Calculated properties

Within r2SCAN+rVV10, TiCl4 adsorbed on a full inhibitor layer of bis(dimethylamino)dimethylsilane (bound by SiMe2(NMe2)2 + H* → SiC4H12N* + C2H7N; 2.1 per nm²) on amorphous SiO₂ with 4.1 OH/nm² (1.45 nm² of surface per supercell) (remark: one patch of a glass that a learned potential made; the slab has a lower form) is found to have a shortest distance from the molecule's Cl to the surface's H of 2.40 Å, a shortest distance from the molecule's Ti to an inhibitor's N of 2.53 Å, a shortest distance from the molecule's Ti to the surface's O of 2.18 Å, a height of the precursor's Ti above the undisturbed layer's top heavy atom of -0.5 Å and a net Bader charge of the adsorbed molecule of -0.14 e.